First-principles data

| crystal | symmetry | case | method | remark | work function [eV] |
|---|---|---|---|---|---|
| Sc₃RuCo₂Sn₃ | P-62m, No. 189 | (10-10) face, 6.4 Å thin film | DFT (r2SCAN) | - | 3.8 |
| Nb₂VC₂ | C2/m, No. 12 | (001) face, 22.1 Å thin film | hybrid DFT (HSE06) | - | 3.0 |
| Cu₅In | P-62m, No. 189 | (10-10) face, 11.9 Å thin film | DFT (r2SCAN) | - | 4.5 |
| NiCu2Al | I4/mmm | (100) surface, 7.0 Å film | vdW-DF2 | - | 4.8 |
| Pd5Zn6 | C2/m | (010) surface, 12.8 Å film | DFT (PBEsol) | - | 4.6 |
| Ti₂MoAl₃ | Cmmm, No. 65 | (100) face, 8.1 Å thin film | hybrid DFT (HSE06) | - | 4.2 |
| PtPd₃Au₂ | P4/mmm, No. 123 | (101) face, 13.6 Å thin film | hybrid DFT (HSE06) | - | 5.2 |
| Ta₄Rh₅ | - | film with its surfaces parallel to the (100) planes, approximately 8 Å thick, {110} in cubic notation, with cobalt replacing the outermost rhodium | hybrid DFT (HSE06) | doubtful: the result may owe much to the strain of another method's geometry | 4.1 |
| YNi₂Zn₄ | - | film with its surfaces parallel to the (100) planes, about 10 Å thick, orientation given in the ordered crystal's axes, with magnesium in place of the outermost zinc | DFT (LDA) | - | 3.7 |
| Hf₃ZrCN₂ | R3m, No. 160 | (11-20) face, 8.0 Å thin film | TASK | - | 2.9 |
| TiNb | - | film with its surfaces parallel to the (110) planes, ≈14-Å-thick layer | DFT (LDA) | - | 4.2 |
| MgYAuCu | - | film with its surfaces parallel to the (110) planes, roughly 7 Å in thickness, outermost Au sites occupied by Li | HISS+SOC | - | 3.2 |
| ZrTe3 | P21/m | sheet, 3 layers | SCAN+rVV10 | doubtful | 5.0 |
| PdCu₅ | Cmmm, No. 65 | (100) face, 7.3 Å thin film | optB88-vdW | - | 4.8 |
| La₄Cu₂O | I4/mmm, No. 139 | (100) face, 4.9 Å thin film | HISS | - | 2.5 |
| SrNiCu₂ | R3m, No. 160 | (11-20) face, 4.1 Å thin film | DFT (r2SCAN) | - | 3.7 |